DFT results

Crystal & Space group & Method & Density of states within about 0.4 eV of the Fermi energy [states/eV per atom] \\
\hline
Pt₇Ir & Fm3̄m & DFT (LDA) & 1.436 \\